Within N12, WV2CrN4 (Cmmm, No. 65) is found to have a volume of 9 Å³ per atom.